## SrSi2 in R-3m, (11-20) surface, 5.8 Å film
r2SCAN+D3(BJ) results
ionization energy: 2.1 eV

## ordered Hg0.4Zn0.6S in No. 160
Stillinger-Weber (force field) results
bulk modulus: 86 GPa

## ordered Hg0.4Zn0.6S0.8Se0.2 in No. 44
DFT (PBEsol) results
volume: 22 Å³/atom

## B2 PdAl in Pm-3m
RPBE results
volume: 15 Å³/atom